First-principles data

Crystal & System & Method & Remark & Result \\
\hline
Si vacancy near the SiO2/Si(001) interface (model 3) & on the Si side, 4.9 Å from interface 1, site with 4 Si nearest neighbors, Fermi level at the Si valence band maximum, Si reservoir & HISS & one site in one model; not checked against measurements & defect formation energy in charge state +2 4.03 eV; defect formation energy in charge state +1 3.85 eV; defect formation energy in charge state -2 6.23 eV \\
clean Si(001)-2x1, rebonded SB-stepped & reaction NH3(g) → NH2* + H* (dissociative adsorption) at the two atoms of the upper terrace's last dimer (bare Si and bare Si), periodic surface cell, 4.73 nm² & r2SCAN+rVV10 & the steps were kept buckled, though a level form with spins is lower in some methods & new N-Si bond length in the product 1.72 Å; new H-Si bond length in the product 1.49 Å \\